First-principles data

Compound	Space group	Theory	Remark	Result
Al4 Ba1 Rh1 Si2	P4/mmm	r2SCAN meta-GGA	-	real permittivity ε′ at 633 nm 6.1; imaginary part of the dielectric function at 633 nm 21
H2 Nb3 Sn1	Ama2	r2SCAN meta-GGA	-	interband part of Im ε(ω) at a photon energy of 3 eV 18; interband part of Im ε(ω) at a photon energy of 5 eV 9.8
Eu1 F7 Zr1	P2_1	r2SCAN meta-GGA	-	magnetization M 0.7 μB per atom
Ga1 Ru2 Sc3	P4/mmm	r2SCAN meta-GGA	-	unscreened Drude plasma frequency ħω_p 5.22 eV; minimum unscreened plasma energy over polarizations 3.99 eV; lowest plasmon excitation energy 13.37 eV; αs (opaque sample) 45 %; VLT (10 nm film) 28 %; hyperbolic bandwidth 0.00 eV
ZnFeGe2O6	P21/c	r2SCAN+U	-	effective hole mass along the crystallographic c axis 33 m_0
ordered FeTe0.25Se0.75	Amm2	r2SCAN+rVV10	-	minimum Fe–Se interatomic distance 2.42 angstrom; minimum Fe–Te interatomic distance 2.60 angstrom
In1 Pt8 Y3	R3m	r2SCAN meta-GGA	-	L* value 81; CIELAB a* -3; b* value 1; C* (CIELAB color) 4
Al2 Co3 Y1	P6/mmm	r2SCAN meta-GGA	-	optical absorption per unit volume of a small spherical particle in water between 400 and 700 nm 21 μm²/μm³; optical absorption per unit volume of a small spherical particle in water between 700 and 1350 nm 6.1 μm²/μm³
Ca2CoNi3As4	P-4m2	r2SCAN meta-GGA	-	volume per atom 16 Å³ per atom
LiTeF5	Cc	r2SCAN + SOC	-	SOC-induced valence-band spin splitting 0.00 meV; energy separation of the spin-split conduction bands 26 meV; spin-splitting coefficient α for conduction electrons 0.24 eV Å
ordered Ba0.05Ca0.95	P4/mmm	r2SCAN meta-GGA	metallic, and in good metals electrons carry most of the heat	B/G 2.03; longitudinal sound velocity 4.08 km/s; transverse acoustic velocity 2.23 km/s; average sound speed v_avg 2.48 km/s; θD 209 K; minimum lattice thermal conductivity κ_min 0.38 W m⁻¹ K⁻¹
Ge5F12	P21/c	r2SCAN+rVV10	-	electron band mass 1.90 m_0